Calculated properties

Compound	Symmetry	Method	Result
orthorhombic Rb2Te3	#62	r2SCAN+rVV10	electron effective mass along the a axis 0.17 m₀; electron effective mass along the c axis 0.42 m₀; electron effective mass along b 14 m₀
NaLiO	P4/nmm	DFT-r2SCAN	ab-plane effective electron mass 0.57 m₀; electron effective mass along the c axis 0.48 m₀
triclinic CsPTeO5	#2	DFT-r2SCAN	electron effective mass at 12° from [111] 1.3 m₀; electron effective mass at 7° from [11−1] 1.8 m₀; electron effective mass at 5° from [1−10] 6.3 m₀
orthorhombic Sc2O2S	#70	DFT-r2SCAN	electron effective mass along the c axis 0.71 m₀; electron effective mass along the a axis 1.7 m₀; electron effective mass along b 1.8 m₀